DFT results

Crystal, Case, Theory, Remark, Result
neutral Cr atom interacting with a neutral Cs atom in vacuum, lowest electronic state identified, scalar-relativistic r2SCAN, -, relative energy E_rel of the second-lowest vs. the lowest electronic configuration found at 1.5 Å 0.20 eV; relative energy E_rel of the second-lowest vs. the lowest electronic configuration found at 1.6 Å 0.18 eV; relative energy E_rel of the second-lowest vs. the lowest electronic configuration found at 1.8 Å 0.45 eV; relative energy E_rel of the second-lowest vs. the lowest electronic configuration found at 2 Å 0.80 eV; relative energy E_rel of the second-lowest vs. the lowest electronic configuration found at 2.2 Å 0.71 eV; relative energy E_rel of the second-lowest vs. the lowest electronic configuration found at 2.4 Å 0.57 eV
a-AlN, "reaction Al-N + H2 → Al-H + H-N of one molecule with one Al-N bond, single 2.04 Å bond chosen for low ETS, 4 N around the attacked Al and 4 Al around the leaving N, whose other bonds make 87°, 114° and 116° with this one", transition-state theory on r2SCAN+rVV10, not checked against measurements; a learned potential made the glass; may be several orders of magnitude too high; the search is unsure in glasses with a metal; no tunnelling or back reaction, "log10 rate coefficient (s⁻¹, molecule already at the bond, 25 °C) 6.7; log10 of the reaction rate per bond in s⁻¹ at 25 °C, in equilibrium with the gas at 1 bar -7.5"